Computed values

With LDA on r²SCAN+rVV10 geometries, we obtain for a free-standing (101) film of 8 cation layers cut from polar orthorhombic (Pca21) Hf0.5Zr0.5O2 (polar axis c, Hf and Zr in alternate planes, with 1 × (O replaced by 2 Cl) on each face per 37 Å² cell) (remark: not checked against measurements; includes the effect of the field from its faces' net charge; the bare film is only metastable; it may have no barrier to the lower form; only metastable) a ΔE_rxn per O exchanged for 2 Cl (clean-slab reference, HCl consumed, H2O formed, negative if favored) of -2.664 eV.
Calculations on an unsupported 6-cation-layer ZrO2 (001) slab cleaved from the antipolar Pbca phase (indexed on a 10.1 × 5.3 × 5.1 Å cell, with 2 × (O replaced by NH) on each face per 53 Å² cell) with LDA on r²SCAN+rVV10 geometries (remark: not checked against measurements; the bare film is only metastable) yield a reaction energy relative to the bare film per O replaced by NH, with NH3 consumed and H2O released (negative if favorable) of 0.981 eV.